{"formula": "elementary step RuHCl3* + * → RuCl3* + H* on RuAl(100) with Al termination", "xc": "optB88-vdW//rev-vdW-DF2", "remark": "this method puts whole depositions too far uphill; a bond is so stretched that an adsorbate may be little more than its pieces", "reaction energy for separately adsorbed reactants and products [eV]": 0.71}
{"formula": "Al(CH3)2F* → Al(CH3)F* + CH3* on Al-terminated Al3Ta(110)", "xc": "rev-vdW-DF2", "remark": "this method puts whole depositions too far uphill", "reaction energy for separately adsorbed reactants and products [eV]": 0.26}
{"formula": "non-crystalline SiO2 with 4.1 surface OH groups per square nanometer", "case": "reaction O-H* + Hf(MeCp)2Me(OMe) → O-Hf(MeCp)2Me* + MeOH (Hf(MeCp)2Me(OMe) = methoxo(methyl)bis(methylcyclopentadienyl)hafnium) at a full inhibitor layer of (dimethylamino)trimethylsilane (bound by SiMe3(NMe2) + H* → SiC3H9* + C2H7N; 2.8 per nm²), 1.45 nm² supercell", "xc": "r²SCAN+rVV10", "remark": "not checked against measurements; a spectator ligand has slipped on or left its metal; one patch of a glass that a learned potential made; the slab has a lower form", "reaction energy with the products still adsorbed, referenced to the separated reactants [eV]": 2.25}
{"formula": "dissociation of adsorbed CH2NH into adsorbed CH2N and an adsorbed H atom on Si-terminated IrSi(011) (axes b < a < c)", "xc": "optB88-vdW//rev-vdW-DF2", "remark": "not checked against measurements", "reaction energy for separately adsorbed reactants and products [eV]": 0.42}
{"formula": "the reaction SiH2N(C(CH3)(NCH3))(CH3)* → Me-amd* + SiH2* on Si-terminated CoSi2(111)", "case": "Me-amd: N,N'-dimethylacetamidinate", "xc": "optB88-vdW//rev-vdW-DF2", "remark": "not checked against measurements", "reaction energy for separately adsorbed reactants and products [eV]": 0.35}
{"formula": "surface reaction CHCHCHCHCH* + O* ⟶ CHCHCHCHC* + OH* on the W(110) slab", "xc": "RPBE//rev-vdW-DF2", "remark": "not checked against measurements", "reaction energy for separately adsorbed reactants and products [eV]": 0.61}
{"formula": "dissociation of CHCHC* into CHCC* and H* on N-terminated ε-TaN(10-11)", "xc": "rev-vdW-DF2", "remark": "not checked against measurements", "reaction energy for separately adsorbed reactants and products [eV]": -0.31}
{"formula": "reaction chain-C6* → CCCCC* + C* on Si-terminated tetragonal WSi2(112)", "case": "chain-C6: a chain of bare carbon atoms", "xc": "RPBE//rev-vdW-DF2", "remark": "not checked against measurements; the surface itself rearranges", "reaction energy for separately adsorbed reactants and products [eV]": 0.64}
{"formula": "clean Cu(111)", "case": "reaction EtOH → C2H5O* + H* (by C-H scission; EtOH = ethanol), 0.88 nm² supercell", "xc": "RPBE//r²SCAN+rVV10", "remark": "not checked against measurements", "energy of the adsorbed products relative to the separated reactants, with surface annealing [eV]": 1.44}
{"formula": "Mo(NH)F3* dissociation to Mo(NH)F2* and F* on the Mo/N termination of β-Mo2N(001)", "xc": "optB88-vdW//rev-vdW-DF2", "remark": "this method puts whole depositions too far uphill", "reaction energy for separately adsorbed reactants and products [eV]": 0.47}
{"formula": "CCC* dissociation into C2* and C* on the Si-terminated NbSi2(10-12) surface", "xc": "optB88-vdW//rev-vdW-DF2", "remark": "not checked against measurements; the surface itself rearranges", "reaction energy for separately adsorbed reactants and products [eV]": 0.86}
{"formula": "reaction CCCC* → 2 C2* on Si-terminated tetragonal MoSi2(112)", "xc": "r²SCAN+rVV10//rev-vdW-DF2", "remark": "not checked against measurements", "reaction energy for separately adsorbed reactants and products [eV]": 1.02}